Simulation summary

Formula; Space group; Functional; Average hole effective mass (HSE06) [m_e]
zinc-blende BP; F-43m; HSE06 with spin-orbit coupling where it matters, averaged at 300 K, over all directions; 0.43